Calculated properties

## the reaction TaH3Cp2(g) + Si2Cl6(g) + 19/6 H2(g) → TaSi2(s) + 10/3 CH3CCH(g) + 6 HCl(g)
optB88-vdW//rev-vdW-DF2 results
remark: this method missed its lab check, putting depositions too far uphill
ΔEel for the reaction: 8.59 eV
ΔG_rxn (200 °C, each gas at 1 bar): 5.02 eV
ΔG_rxn (300 °C, each gas at 1 bar): 4.28 eV
ΔG_rxn (400 °C, each gas at 1 bar): 3.54 eV

## α-gallium oxide, O-site H (HO), in the q = +1 charge state
PBEsol (partly with r2SCAN force constants) + T-matrix results
remark: not checked against measurements; the defect's scattering is probably a little low; a charged defect's resonance can depend on the cell's size
lowest phonon resonance frequency (sharp or broad resonance) in the scattering phase shifts: 3.7 THz

## gas-phase ligand exchange Ir(cod)Cp + AlH3 → IrH(cod) + AlH2Cp, cod: 1,5-cyclooctadiene
ωB97X-D3(BJ) results
length of the newly formed Ir–H bond in the first product: 1.64 Å
Mayer bond order (MBO) of the newly formed Ir–H bond in the first product: 0.91
Hirshfeld charge of Ir in the first product: 0.16 e
r_Al–C (new bond in product 2): 2.23 Å
Mayer bond order (MBO) of the newly formed Al–C bond in the second product: 1.88
q_Hirshfeld(Al) in product 2: 0.40 e

## SiH3 adsorbed on Si-terminated IrSi(011) (axes b < a < c) precovered with 2.5 CH2CHCH2 per nm², A = 1.57 nm²
rev-vdW-DF2 results
shortest Si–Ir bond length between adsorbate and surface: 2.34 Å
shortest H–Ir bond length between adsorbate and surface: 1.72 Å
longest Si–H bond in the adsorbed species: 1.78 Å

## cubic silicon carbide in F-43m, Nb substituting for Si at the Si-core Lomer edge dislocation, Burgers vector 1/2⟨110⟩, line along ⟨110⟩, glide plane (001), core structure: 5/7 ring, one defect per 12.3 Å of line
r2SCAN meta-GGA results
remark: the crystal between the cell's cores is strongly sheared
d_min(Nb–X) in bulk, X = any neighboring atom, charge state +1: 2.02 Å
Lowdin charge of Nb, bulk defect in charge state +1: 1.21 e

## β-Si3N4(0001) functionalized with 6.0 NH2 and 6.0 NH per square nanometer, reaction N-H* + GeH4 → N-GeH3* + H2 (first ligand exchange), simulation cell of area 1.50 nm²
transition-state theory on HSE06-D3(BJ)//r2SCAN+rVV10 with a CCSD(T) cluster correction results
remark: r2SCAN+rVV10 missed its lab check on barriers
lg(k/s⁻¹) for passage over the barrier from the adsorbed state at 300 °C: -5.9
lg(k/s⁻¹) for passage over the barrier from the adsorbed state at 400 °C: -3.4

## (10-10) surface of AlN, otherwise clean, reaction NH3(g) + Cl* → NH2* + HCl(g) (exchange with a surface group; the molecule's H atom bonds to the surface group's Cl atom, and the rest of the molecule stays on the surface) at a surface Al atom, hydrogen attached to an adjacent nitrogen atom, in-plane cell area 1.23 nm²
r2SCAN+rVV10 results
remark: charges from the smooth valence density
Bader charge QB (reacting Al, TS): 2.38 e
Bader charge QB (reacting Cl, TS): -0.49 e
Bader charge QB (reacting N, TS): -1.53 e
Bader charge QB (reacting H, TS): 0.39 e

## amorphous La2Si2O7, reaction Si-O + NH3 → Si-NH2 + H-O of one molecule with one Si-O bond, at one 1.64 Å bond picked for a low product, with the attacked Si bonded to 4 O, and the leaving O to 1 Si and 2 La at angles of 86° and 165° to the bond
rev-vdW-DF2 on r2SCAN+rVV10 geometries results
remark: the same calculation in r2SCAN+rVV10 missed its lab check on reaction energies; a learned potential made the glass; other bonds change too; the search is unsure in glasses with a metal
E(product) − E(empty glass) − E(free molecule): -0.13 eV

## F-adsorbed Ag(100) (θ = 12.0 F/nm², initially adsorbate-free surface), cell area 1.33 nm²
r2SCAN+rVV10 results
remark: a rebuilt layer, which a real surface needn't reach
pre-modification mean Bader charge of surface Ag that becomes bonded to 1 added F: 0.02 e
mean Bader charge of surface Ag bonded to 1 added F, after modification: 0.16 e
avg. Ag-Ag back bond length, surface before modification, intact bonds, surface Ag with 1 added F: 2.877 Å
average length of the unbroken Ag–Ag back bonds after surface modification, for surface Ag atoms with 1 added F attached: 2.882 Å

## α-cristobalite SiO2(101) with 4.9 OCH3 per nm², C atom (in CO; bonded to O, and to O and C of the surface) of reacted CO (turned into C2H3O (with CH3 from the slab, on O)), coverage 0.61 per nm²
r2SCAN ΔSCF on r2SCAN+rVV10 geometries results
remark: its lab check passed, but had no case like this; other products may be lower; less sure, as electrons probably drifted into a level that the hole pulls down
C 1s binding energy (referenced to the vacuum level of the adsorbate-free surface, calibrated to one measured line): 293.77 eV

## outward diffusion of F at the W(100) surface, 1.2 F atoms/nm², from its most stable site 2.15 to 4.3 Å deep to that up to 2.15 Å deep
RPBE on rescaled rev-vdW-DF2 geometries results
remark: not checked against measurements
overall barrier height excluding zero-point energy: 0.06 eV

## amorphous 3:2:1 indium-gallium-zinc oxide, O atom (bonded to 2 In, 1 Ga and 1 Zn; 3.70 Å from the defect) at interstitial H (charge +1; as a hydroxyl; nearest metals Ga at 2.4 Å, In at 2.6 Å, Ga at 2.7 Å, Ga at 2.7 Å and In at 3.2 Å)
HSE06 on r2SCAN geometries results
remark: such values missed their lab check; a learned potential made the glass; the sign means little, as η is near 1
¹⁷O quadrupolar coupling constant C_Q: -2.57 MHz

## wurtzite ZnO in P63mc, N on O's site next to Na on Zn's site, charge +2, spin 1, about C1 symmetry, nucleus: O with 4 Zn at 1.93 to 1.98 Å, 3.15 Å from the atom with the most spin
PBEsol on HSE06 geometries results
isotropic hyperfine parameter a for ¹⁷O: -4.77 MHz
¹⁷O anisotropic HFCC A_aniso (A∥ = A_iso + 2A_aniso): -1.81 MHz
¹⁷O quadrupolar coupling constant CQ: -0.49 MHz
∫(ρ↑ − ρ↓) dV over the atom's Voronoi cell: 0.021 electrons

## cubic zirconium carbide in Fm-3m, C-site Zn (ZnC)
PBEsol on r2SCAN geometries results
remark: not checked against measurements
defect formation energy of dissolved Zn, carbon chemical potential from diamond, Zn from its bulk: 2.96 eV

## WCl6* → WCl5* + Cl* step on Si-terminated t-WSi2(112) at a CH3 precoverage of 4.8 nm⁻², A = 1.24 nm²
optB88-vdW//rev-vdW-DF2 results
remark: the same calculation in rev-vdW-DF2 missed its lab check on clean surfaces' barriers; the barrier may be too high, as the path starts above the reactants' lowest state; the layer rearranges into a higher form than its reference, and a lower one may exist; any barrier to entering the layer is left out
ETS relative to the gas-phase reactant: -0.53 eV

## a free-standing (110) film of 4 cation layers cut from non-polar orthorhombic (Pbcn) ZrO2, indexed on a 5.0 × 5.6 × 5.2 Å cell, with 2 H2O taken up on each face per 39 Å² cell
LDA on r2SCAN+rVV10 geometries results
remark: the same calculation in r2SCAN+rVV10 missed its lab check; the Pbcn crystal isn't quite a minimum; the bare film is only metastable; it may have no barrier to the lower form; only metastable
total-energy change on adsorption per H2O added to the pristine slab (negative if stabilizing): -1.983 eV

## reaction MoCl5(g) + 9 SiH3Cl(g) → MoSi2(s) + 7 SiCl2(g) + 27/2 H2(g)
optB88-vdW//rev-vdW-DF2 results
remark: this method missed its lab check, putting depositions too far uphill
ΔG_rxn (400 °C, each gas at 1 bar): -4.43 eV

## amorphous Ga-Zn-O with Ga:Zn = 1:1, Ga atom (bonded to 4 O; 3.39 Å from the defect) at an O vacancy (charge 0; the missing O was bonded to 2 Ga and 1 Zn; nearest metals Ga at 1.4 Å, Zn at 1.9 Å, Ga at 2.0 Å, Ga at 3.3 Å and Ga at 3.4 Å)
HSE06 on r2SCAN geometries results
remark: such values missed their lab check; a learned potential made the glass
⁷¹Ga quadrupole coupling C_Q (eQV_zz/h): -12.6 MHz

## gaseous SiMe3(OMe), name: methoxytrimethylsilane
binary-encounter-Bethe (BEB) theory on G0W0 levels//ωB97X-D3(BJ) results
remark: not checked against measurements
electron-impact total ionization cross section (TICS) at 12 eV: 0.356 Å²
electron-impact total ionization cross section (TICS) at 15 eV: 1.84 Å²
electron-impact total ionization cross section (TICS) at 20 eV: 5.92 Å²
electron-impact total ionization cross section (TICS) at 30 eV: 11.8 Å²
electron-impact total ionization cross section (TICS) at 50 eV: 16.6 Å²
electron-impact total ionization cross section (TICS) at 70 eV: 17.6 Å²

## amorphous In-Ga-O with In:Ga = 1:5, O atom (bonded to 3 Ga; 2.19 Å from the defect) at an O vacancy (charge +2; the missing O was bonded to 3 Ga; nearest metals Ga at 2.0 Å, Ga at 2.0 Å, Ga at 2.3 Å, Ga at 2.8 Å and Ga at 3.0 Å)
r2SCAN meta-GGA results
remark: such values missed their lab check; a learned potential made the glass
¹⁷O quadrupolar coupling constant C_Q: -4.46 MHz
η (EFG): 0.75

## amorphous 4:2:3 indium-gallium-zinc oxide, O atom (bonded to 1 In, 1 Ga and 1 Zn; 3.11 Å from the defect) at an O vacancy holding one H (charge -1; as H on metal; the missing O was bonded to 1 In, 1 Ga and 1 Zn; nearest metals Ga at 1.8 Å, Zn at 2.5 Å, In at 2.6 Å, Zn at 3.0 Å and In at 3.5 Å)
r2SCAN meta-GGA results
remark: not checked against measurements; a learned potential made the glass; it may ionize in a larger cell; metals trap two of the electrons, and in HSE06 such forms are almost never as stable as charge +1; without the cell's charged background, about 0.2 eV higher per unit of positive charge; with the core hole its sign may differ
ΔEB(O 1s, initial state) with respect to the pristine-film O average: -0.34 eV
initial-state O 1s core-level binding energy shift relative to the same atom in the defect-free structure: 0.12 eV

## reaction Ru(CH2CHCHCH2)(PhEt)* → Ru(cyclo[C(CHCH3)CHCHCHCHCH])(CH2CHCHCH2)* + H* on Ru(0001) precovered with 5.0 O per nm², 1.59 nm² cell, PhEt: ethylbenzene
harmonic transition-state theory on optB88-vdW//rev-vdW-DF2 results
remark: the same calculation in rev-vdW-DF2 missed its lab check on clean surfaces' barriers; a pose with a barely broken bond is lower; an adsorbed state may be short-lived; may be too fast, as any rise to the separated fragments isn't counted
log10 kf(200 °C) in s⁻¹: 9.4
log10 kf(300 °C) in s⁻¹: 10.1
log10 kf(400 °C) in s⁻¹: 10.6

## CH3/Al3Ta(110) (Al-terminated, Al precoverage 17.2 nm⁻²), A = 1.4 nm²
rev-vdW-DF2 results
remark: the surface itself rearranges
q_Bader(ads): -0.72 e
ΔWF on adsorption: 0.06 eV
top harmonic vibrational frequency of the adsorbed species: 3002 cm⁻¹

## single Sb adatom at an A step (with a square microfacet) of Rh(111)
transition-state theory on r2SCAN+rVV10 with PBEsol's prefactor results
remark: this method missed its lab check on barriers; the slab's magnetism may be an artefact
terrace hopping rate per path at 25 °C: 2.1e+08 s⁻¹
terrace hopping rate per path at 100 °C: 1.3e+09 s⁻¹
terrace hopping rate per path at 250 °C: 1.1e+10 s⁻¹
terrace hopping rate per path at 400 °C: 3.4e+10 s⁻¹

## As vacancy near the Al2O3/cation-terminated In0.5Ga0.5As(001) interface, interface 1 (Al2O3 on the upper cation-terminated (001) face of In0.5Ga0.5As), 2.0 Å into In0.5Ga0.5As, bonded to 2 Ga + 2 In
HSE06 hybrid DFT results
remark: one site in one model; one charge is only metastable; includes a wider rearrangement of the stack; not converged with the cell's size; this method missed its lab check
ε(-2/-3) − E_VBM, a-Al2O3: 3.64 eV
depth of the (-2/-3) defect level below the conduction band edge of amorphous Al2O3: 1.80 eV

## gaseous MeNO2, name: nitromethane
binary-encounter-Bethe (BEB) theory on Hartree-Fock orbitals with an ωB97M-V threshold results
remark: not checked against measurements
electron-impact total ionization cross section (TICS) at 12 eV: 0.0640 Å²
electron-impact total ionization cross section (TICS) at 15 eV: 0.563 Å²
electron-impact total ionization cross section (TICS) at 20 eV: 1.57 Å²
electron-impact total ionization cross section (TICS) at 30 eV: 3.70 Å²

## cubic yttrium oxide, Y-site Ti (TiY), Y site, CN = 6 (O), d_avg = 2.28 Å, M = 0 μB (q = +1), 1 μB (q = 0)
HSE06 hybrid DFT results
(+1/0) level relative to the valence band maximum: 3.65 eV
(+1/0) level's depth below the conduction band minimum: 2.01 eV

## Si–N bond cleavage by aqueous H2PO4⁻ in the silicon nitride cluster model Si(NHSiH3)2(NH2)-NHSiH3, 3 extra explicit H2O, [etchant] = 1 M, associative pathway
PBE0-D3(BJ)/SMD//B3LYP-D4 results
remark: this method missed its lab check; ωB97M-V's Si-N barriers are far below those from measured etch rates
overall free-energy barrier ΔG‡ (25 °C, largest climb from the reactants or any earlier minimum): 36.0 kJ mol⁻¹
log₁₀(k_TST/s⁻¹) per bond (25 °C, [etchant] = 1 M): 6.5

## hydroxylated anatase TiO2(001) surface (4.7 terminal OH/nm²), C atom (in C6H16N2Ti; bonded to 2 H, N and C; one of 2 alike) of the adsorbed product of the step O-H* + O-Ti(NEtMe)3* → (O)2Ti(NEtMe)2* + HNEtMe (earlier: Ti(NEtMe)4 binds at O-H and loses NEtMe as HNEtMe), adsorption density 0.78 nm⁻²
HSE06 ΔSCF on r2SCAN+rVV10 geometries results
remark: its lab check passed, but had no case like this; the real surface's full reconstruction is left out; the product may have lower forms
C 1s binding energy (referenced to the vacuum level of the adsorbate-free surface, calibrated to one measured line): 291.03 eV

## the reaction SiH3Cl* → SiH3* + Cl* on Si-terminated C54-TiSi2(111) precovered with 10.3 CH3 per nm², 1.36 nm² cell
harmonic transition-state theory on rev-vdW-DF2 results
remark: this method missed its lab check on clean surfaces' barriers; the surface itself rearranges; the layer rearranges into a lower form than its reference; the layer has a lower arrangement that the search missed; counts from the reactant's rearranged layer; the top may be too high, as its layer is in a higher form than the reactant's; may include a further rebuilding of the surface; the barrier may be too low, as DFT didn't follow the whole path
log10 kf(200 °C) in s⁻¹: -15.7
log10 kf(300 °C) in s⁻¹: -11.2
log10 kf(400 °C) in s⁻¹: -8.0

## trigonal Ni2Al3 in P-3m1, vacancy-mediated Si diffusion, replacing aluminum, with an aluminum-site vacancy as its partner
RPBE on r2SCAN geometries results
remark: not checked against measurements; activation energies built on it missed their lab check
in-plane migration barrier, (001) plane: 1.02 eV
upper-bound activation energy for migration in three dimensions: 1.11 eV
E_saddle,max (solute hops) − E_min (solute–vacancy pair): 1.02 eV

## Li-Hf co-doped h-BN-like GaN (8.33% Li, 16.7% Hf of cation sites), constrained to be planar, fully relaxed Ga36Hf8Li4N48 supercell, one special quasi-random structure
DFT (PBEsol) results
remark: not checked against measurements
energy above the wurtzite phase: 245.1 meV per formula unit